Task: estimate the r²SCAN result for Hf6Rh5Zn (space group Immm).
Answer: bulk resistivity times mean free path along the axis where the product is largest 20.6 ×10⁻¹⁶ Ω m²

Q: What does r²SCAN give for NiFeTa4 (space group P4/mcc, #124)?
A: The Ta 5d PDOS per atom integrated over occupied states is 4.0, the normalized first moment of the occupied Ta 5d projected density of states about EF is -2.20 eV, the Fe 3d PDOS per atom integrated over occupied states is 6.8, the normalized first moment of the occupied Fe 3d projected density of states about EF is -2.42 eV, the Ni 3d PDOS per atom integrated over occupied states is 8.7 and the normalized first moment of the occupied Ni 3d projected density of states about EF is -2.81 eV.